Simulation summary

formula & system & method & remark & result \\
\hline
a-SiO$_2$ with 4.1 surface OH sites per nm² & etch step (*O)Si(OH)3 + HCOOH(g) → *OH + Si(OCHO)(OH)3(g) (HCOOH breaking the last Si-O back bond; once the site has reacted with 2 H2O), at the Si that starts bonded to O at 1.61, O at 1.61, O at 1.63 and O at 1.65 Å, whose 1.63 Å bond breaks, 1.45 nm² cell & HSE06-D3(BJ)//r2SCAN+rVV10 with a ωB97M-V cluster correction & r2SCAN+rVV10 missed its lab check on barriers; a higher saddle may lie on the way; one patch of a glass that a learned potential made; one site of one small amorphous model; the surface is metastable, as it has a lower form & activation barrier (from the adsorbed state) 1.84 eV; transition-state energy (relative to the separated reactants) 0.91 eV; reverse barrier (from the adsorbed products) 1.35 eV; overall barrier (largest rise from any state to a later one, desorption included) 1.84 eV \\
bare Mo(110) surface & O atom (bonded to C, and to 2 Mo of the surface; one of 2 alike) of intact adsorbed W(CO)6, coverage 0.89 per nm² & PBEsol ΔSCF on r2SCAN+rVV10 geometries & its lab check passed, but had no case like this; partly dissociated, with a bond stretched by over 18% & core-level O 1s binding energy (from the Fermi level, calibrated to one measured line) 531.36 eV \\